First-principles data

According to r2SCAN meta-GGA, Ge3Si (P-4m2) (temperature: 300, carriers: holes, doping: 19) has a ratio of the best axis's peak power factor with holes at 300 K by AMSET to the worst axis's at that doping of 1.1, a peak figure of merit with holes at 300 K for an assumed lattice of 0.85, a holes' deformation potential of 3.1 eV, an electronic permittivity, as AMSET was given it of 14.7, a static permittivity, as AMSET was given it of 14.7 and a longitudinal modulus, as AMSET was given it of 157 GPa.